Calculated properties

Interstitial O in Ag2ZnIn2S5 (Cm) was studied in the study of a defect (r2SCAN, against HSE06's band edges, with one trapped carrier's self-interaction removed), where its ΔEf of the defect at midgap under optimal growth conditions for its formation equals 1.64 eV and its interstitial E_f at EF = Eg/2 (elemental chemical potential) equals -0.28 eV.